Computed values

When BaPtTlSn2 in Imm2 is calculated with LDA, the mean density of states in a window of roughly ±0.2 eV centred on E<sub>F</sub> is 0.446 states/eV per atom.
When BiCd<sub>2</sub>O<sub>6</sub>Y in R3, No. 146 is calculated with PET-OMat-S (machine-learned potential), the lowest Γ-point phonon frequency excluding acoustic modes (imaginary reported as negative) is 86.74 1/cm.
We ran PET-MAD-S 1.6 (machine-learned potential) on Cd<sub>2</sub>Sc in P6/mmm, No. 191 (remark: without LO-TO splitting) and found that its highest-frequency Γ mode without LO–TO splitting is 162 1/cm.
When InMgPt in F-43m, No. 216 is calculated with PET-OMat-S (machine-learned potential) (remark: without LO-TO splitting), the highest-frequency Γ mode without LO–TO splitting is 215 1/cm.
When CdHgSSe<sub>3</sub>Zn<sub>2</sub> in Cm, No. 8 (-1.5% (001) biaxial strain) is calculated with r2SCAN (remark: without LO-TO splitting), the highest-frequency Γ mode without LO–TO splitting is 276 1/cm.
When AuIn3 in Pmm2 is calculated with HSE06, the theoretical bandgap is 0.0 eV.
We ran MACE-MPA-0 (machine-learned potential) on Al<sub>8</sub>Nb<sub>2</sub>Ni in P4/mmm, No. 123 and found that its cell volume per atom is 15 Å^3/atom.
When Cd<sub>3</sub>S<sub>2</sub>Se in Immm, No. 71 is calculated with MACE-MPA-0 (machine-learned potential), the lowest Γ-point phonon frequency excluding acoustic modes (imaginary reported as negative) is 53.44 1/cm.
When AsRhTi in P-62m, No. 189 is calculated with PET-OMat-S (machine-learned potential), the lowest Γ-point phonon frequency excluding acoustic modes (imaginary reported as negative) is 75.22 1/cm.
When Co<sub>3</sub>Fe<sub>2</sub>Pd in P4mm, No. 99 (lattice parameters set to Fe<sub>2</sub>Co<sub>3</sub>Ni values) is calculated with r2SCAN, the theoretical bandgap is 0.0 eV.
When AlMo<sub>3</sub>Nb<sub>2</sub> in R-3m, No. 166 is calculated with vdW-DF3-opt2, the mean density of states in a window of roughly ±0.2 eV centred on E<sub>F</sub> is 0.497 states/eV per atom.
We ran LDA on magnesium oxide ([001], [110] shear strain component = +1.5%) and found that its strain energy per atom is 1.000 meV per atom and its shear stress is 2.326 GPa.
When SrCaAu2Al2 in P-3m1 is calculated with LDA (remark: doubtful: it includes the strain energy of another functional's geometry), the ΔE<sub>f</sub> is -0.6 eV per atom.
We ran HSE06 on AlGa<sub>3</sub>N<sub>2</sub>P<sub>2</sub> in P3m1, No. 156 (remark: doubtful: it includes the strain energy of another functional's geometry) and found that its ΔE<sub>f</sub> is -0.3 eV per atom.
When GeSi3 in Pmn21 is calculated with HSE06, the theoretical bandgap is 1.1 eV.
When Ba<sub>2</sub>O<sub>9</sub>V<sub>3</sub> in P2<sub>1</sub>, No. 4 is calculated with HSE12, the theoretical bandgap is 3.7 eV.
We ran PBEsol on B4P2BiSb in P-4m2 and found that its Hill-averaged shear modulus G<sub>H</sub> is 99.60 GPa, its E<sub>Hill</sub> is 236.3 GPa, its elastic constant C<sub>11</sub> is 278.5 GPa, its elastic constant C<sub>12</sub> is 27.45 GPa, its elastic constant C<sub>13</sub> is 69.62 GPa and its elastic constant C<sub>33</sub> is 238.5 GPa.
We ran rev-vdW-DF2 on BiCdCl<sub>6</sub>In in P312, No. 149 (remark: doubtful: it includes the strain energy of another functional's geometry) and found that its ΔE<sub>f</sub> is -1.1 eV per atom.
We ran SCAN on MoSi<sub>2</sub>Ti<sub>3</sub> in Cmmm, No. 65 and found that its mean density of states in a window of roughly ±0.2 eV centred on E<sub>F</sub> is 0.803 states/eV per atom.
When aluminum monotelluride in Fm-3m, No. 225 (-0.75% axial strain in the [001] direction) is calculated with LDA, the cell volume per atom is 24 Å^3/atom.
When Cu2Al7 in P-31m (on the lattice of Ag2Al7) is calculated with PBEsol (remark: doubtful), the phonon-limited in-plane resistivity ρ<sub>ab</sub> at 300 K is 8.701 μΩ cm and the e-ph coupling constant is 0.612.
When ZrPtNiGa in P-6m2 is calculated with HSE06 (remark: without LO-TO splitting), the highest-frequency Γ mode without LO–TO splitting is 234 1/cm.
When RhTaZr<sub>2</sub> in P4/mmm, No. 123 (lattice parameters set to Ti<sub>2</sub>TaRh values) is calculated with r2SCAN, the mean density of states in a window of roughly ±0.2 eV centred on E<sub>F</sub> is 0.736 states/eV per atom, the Fermi-surface average of v<sub>F</sub> is 4.674 10⁵ m/s, the free-carrier plasma energy averaged over all directions is 5.897 eV, the in-plane Drude plasma frequency is 6.387 eV, the c-axis Drude plasma frequency is 4.769 eV and the ⟨ρλ⟩ (orientational average) is 8.261 10⁻¹⁶ Ω m².
We ran r2SCAN-L on Al<sub>3</sub>As<sub>2</sub>B<sub>3</sub>P<sub>4</sub> in P3m1, No. 156 and found that its theoretical bandgap is 0.6 eV.
We ran r2SCAN+rVV10 on Br<sub>6</sub>Pb<sub>2</sub>Sn in R-3m, No. 166 (at 4 GPa) and found that its lowest Γ-point phonon frequency excluding acoustic modes (imaginary reported as negative) is 26.94 1/cm.
When GeInNaO<sub>4</sub> in I-4, No. 82 is calculated with HSE06, the theoretical bandgap is 4.2 eV.
We ran SevenNet-l3i5 (machine-learned potential) on AlHfZr<sub>2</sub> in P4/mmm, No. 123 and found that its cell volume per atom is 21 Å^3/atom.
We ran PBEsol on BaTa2O6 in P-31m (remark: doubtful) and found that its average electron effective mass is 1.89 m₀.
When Ge<sub>4</sub>Si<sub>3</sub>Sn in P3m1, No. 156 is calculated with r2SCAN, the lowest Γ-point phonon frequency excluding acoustic modes (imaginary reported as negative) is 49.25 1/cm.
We ran r2SCAN on HgPb<sub>2</sub>Te<sub>4</sub>Zn in C2/m, No. 12 and found that its cell volume per atom is 30 Å^3/atom.
When RaSSrTe in R3m, No. 160 is calculated with MS-B86bl, the cell volume per atom is 38 Å^3/atom.
We ran PBEsol on cubic V2MoCr in Fm-3m (+1.5% [110] uniaxial strain) and found that its mean density of states in a window of roughly ±0.2 eV centred on E<sub>F</sub> is 0.796 states/eV per atom and its Fermi-surface average of v<sub>F</sub> is 5.330 10⁵ m/s.